First-principles data

We ran DD-r2SCAN on an As substitutional on Ga in β-Ga2O3 (on the Ga site with 4 O neighbours at a mean 1.84 Å, net spin 0 μB at charge +2 and 1 μB at charge +1) (remark: one charge is never the lowest (negative U); from an extrapolated curve; such values missed their lab check) and found that its Franck–Condon shift dFC in charge state +1, from the geometry of charge state +2 is 2.17 eV and its Huang–Rhys factor in charge state +1, starting from the geometry of charge state +2 is 45.

We ran DD-r2SCAN on an O interstitial complexed with a N substitutional in diamond cubic Si [Fd-3m, No. 227] (net spin 1 μB at charge 0 and 0 μB at charge -1) (remark: such values missed their lab check) and found that its Franck–Condon shift dFC in charge state 0, from the geometry of charge state -1 is 0.27 eV, its Huang–Rhys factor in charge state 0, starting from the geometry of charge state -1 is 12, its effective vibrational energy ħΩ of the charge 0 state along the 0/-1 configuration coordinate is 23 meV, its Franck–Condon shift dFC in charge state -1, from the geometry of charge state 0 is 0.18 eV, its Huang–Rhys factor in charge state -1, starting from the geometry of charge state 0 is 8.6 and its effective vibrational energy ħΩ of the charge -1 state along the 0/-1 configuration coordinate is 21 meV.

When an Os substitutional on Al in wurtzite AlN [P6_3mc, No. 186] (net spin 0 μB at charge +1 and 1 μB at charge 0) is calculated with r²SCAN (remark: such values missed their lab check), the Franck–Condon shift dFC in charge state +1, from the geometry of charge state 0 is 0.76 eV, the Huang–Rhys factor in charge state +1, starting from the geometry of charge state 0 is 14, the effective vibrational energy ħΩ of the charge +1 state along the +1/0 configuration coordinate is 47 meV, the Franck–Condon shift dFC in charge state 0, from the geometry of charge state +1 is 0.72 eV, the Huang–Rhys factor in charge state 0, starting from the geometry of charge state +1 is 14 and the effective vibrational energy ħΩ of the charge 0 state along the +1/0 configuration coordinate is 44 meV.

We ran HISS on a F interstitial complexed with a W substitutional on In in InGaZnO4 [P2/m, No. 10] (with its cations ordered, on the In site with 6 O neighbours at a mean 2.19 Å, net spin 0 μB at charge +2 and 1 μB at charge +1, in a metastable form at charge +1) (remark: such values missed their lab check) and found that its Franck–Condon shift dFC in charge state +2, from the geometry of charge state +1 is 1.16 eV, its Huang–Rhys factor in charge state +2, starting from the geometry of charge state +1 is 32, its effective vibrational energy ħΩ of the charge +2 state along the +2/+1 configuration coordinate is 32 meV, its Franck–Condon shift dFC in charge state +1, from the geometry of charge state +2 is 1.21 eV, its Huang–Rhys factor in charge state +1, starting from the geometry of charge state +2 is 35 and its effective vibrational energy ħΩ of the charge +1 state along the +2/+1 configuration coordinate is 30 meV.

We ran HSE on a Bi substitutional on Ti in anatase (TiO2) (net spin 1 μB at charge 0 and 0 μB at charge -1) (remark: one charge is never the lowest (negative U); such values missed their lab check) and found that its Franck–Condon shift dFC in charge state 0, from the geometry of charge state -1 is 0.90 eV, its Huang–Rhys factor in charge state 0, starting from the geometry of charge state -1 is 16, its effective vibrational energy ħΩ of the charge 0 state along the 0/-1 configuration coordinate is 49 meV, its Franck–Condon shift dFC in charge state -1, from the geometry of charge state 0 is 0.93 eV, its Huang–Rhys factor in charge state -1, starting from the geometry of charge state 0 is 16 and its effective vibrational energy ħΩ of the charge -1 state along the 0/-1 configuration coordinate is 49 meV.

When a vacancy on the O sublattice complexed with a C substitutional on Si in quartz (SiO2) [P3_221, No. 154] (net spin 0 μB at charge -2 and 1 μB at charge -3, in a metastable form at charge -2) is calculated with HSE (remark: it has rearranged away from the named sites; an unsure charge correction; such values missed their lab check), the Franck–Condon shift dFC in charge state -2, from the geometry of charge state -3 is 2.55 eV.

When a Pd substitutional in diamond-cubic Ge (net spin 1 μB at charge -1 and 0 μB at charge -2) is calculated with HSE (remark: the spin is unsure; such values missed their lab check), the Franck–Condon shift dFC in charge state -1, from the geometry of charge state -2 is 0.12 eV, the Huang–Rhys factor in charge state -1, starting from the geometry of charge state -2 is 12, the effective vibrational energy ħΩ of the charge -1 state along the -1/-2 configuration coordinate is 10 meV, the Franck–Condon shift dFC in charge state -2, from the geometry of charge state -1 is 0.11 eV, the Huang–Rhys factor in charge state -2, starting from the geometry of charge state -1 is 14 and the effective vibrational energy ħΩ of the charge -2 state along the -1/-2 configuration coordinate is 7 meV.

When a N interstitial in HfZrO4 [P2_1, No. 4] (an ordered alloy) is calculated with r2SCAN with HSE06 band edges (remark: a lower state may be missing), the Franck–Condon relaxation energy on electron trapping by the 0 charge state is 1.53 eV.